Computed values

| formula | symmetry | method | L* | a* | CIE b* | chroma (C*$_{ab}$) |
|---|---|---|---|---|---|---|
| RuFeMnV | F$\bar{4}$3m, no. 216 | r²SCAN | 84 | -2 | 0.00 | 2 |
| Sc$_{4}$As$_{2}$PS | P2/m, no. 10 | r²SCAN | 67 | -2 | -1 | 2 |
| Al$_{2}$Cu$_{4}$TiSc | P4/mmm, no. 123 | r²SCAN | 70 | 6 | 2 | 7 |
| In$_{3}$Au$_{3}$Ba | Pmmn, no. 59 | r²SCAN | 81 | 4 | -1 | 4 |
| ZnGd$_{3}$O | Pm$\bar{3}$m, no. 221 | r²SCAN | 76 | 1 | 6 | 6 |
| Zn$_{2}$PdBa | R$\bar{3}$m, no. 166 | r²SCAN | 81 | -3 | 13 | 14 |
| InCuLa$_{2}$ | P4/mmm, no. 123 | r²SCAN | 82 | -4 | 4 | 6 |
| Pt$_{7}$Ba$_{3}$B$_{2}$ | R$\bar{3}$m, no. 166 | r²SCAN | 74 | 3 | 2 | 3 |
| Al$_{4}$Ag$_{4}$Y$_{3}$ | Immm, no. 71 | r²SCAN | 75 | 3 | 13 | 13 |
| NpAl2 | Fd-3m | r²SCAN | 81 | 1 | 1 | 1 |
| TiZrHf$_{2}$N | P4/mmm, no. 123 | r²SCAN | 77 | 2 | 0.00 | 2 |
| CaGe$_{3}$ | R$\bar{3}$m, no. 166 | r²SCAN | 87 | 1 | 3 | 3 |
| Zn$_{3}$AuAg | Pnma, no. 62 | r²SCAN | 89 | 2 | 4 | 4 |
| SrCuZn | P-6m2 | r²SCAN | 85 | -1 | 1 | 2 |
| GaZn$_{2}$SrSi | Imm2, no. 44 | r²SCAN | 78 | -5 | -4 | 7 |
| Ir$_{2}$CrTi$_{3}$ | Cmmm, no. 65 | r²SCAN | 83 | -2 | 5 | 6 |
| ZnPd$_{2}$Sc | Fm$\bar{3}$m, no. 225 | r²SCAN | 69 | 1 | 6 | 6 |
| PdRu$_{2}$La$_{3}$ | P4/mmm, no. 123 | r²SCAN | 78 | 0.00 | 1 | 1 |
| Au$_{2}$Pd$_{3}$Ba | P6/mmm, no. 191 | r²SCAN | 77 | 3 | -2 | 3 |
| Ga$_{4}$Zn$_{4}$La$_{3}$ | Immm, no. 71 | r²SCAN | 76 | -1 | 1 | 2 |
| La2Mg3Zn | R-3m | r²SCAN | 86 | -4 | 6 | 8 |
| LaAsSe | P2$_{1}$/m, no. 11 | r2SCAN+rVV10 | 66 | 1 | -5 | 5 |
| Au$_{8}$PdCa$_{3}$ | R3m, no. 160 | r²SCAN | 79 | 4 | -1 | 5 |
| CuRh$_{3}$Mg$_{4}$ | I4/mmm, no. 139 | r²SCAN | 83 | 0.00 | 8 | 8 |